Calculated properties

reaction RhCp(CO)* → Rh(CO)* + (Cp)* on Rh(100) by harmonic transition-state theory on RPBE//rev-vdW-DF2 → log10 of the reverse rate coefficient in s⁻¹ per surface site at 300 °C, for unit coverages of the reacting species 4.3
CO2* decomposition into CO* and O* on ruthenium (10-15) precovered with 8.9 CO nm⁻², 1.35 nm² surface supercell by harmonic transition-state theory on RPBE//rev-vdW-DF2 (remark: the layer rearranges into a higher form than its reference, and a lower one may exist; the search may have missed a lower arrangement of the layer) → log10 of the reverse rate coefficient in s⁻¹ per surface site at 300 °C, for unit coverages of the reacting species 4.8